Computed values

## P-for-Si substitution at the (Si2O)≡Si• dangling-bond site near HfSiO4 on Si(001), 0.7 Å into the silicon from its upper (001) interface with HfSiO4 (interface 1)
r2SCAN meta-GGA results
remark: one site in one model; not checked against measurements
passivation reaction energy (negative if exothermic) exchanging atoms with black P and Si (Fermi level at mid-gap of Si): -0.42 eV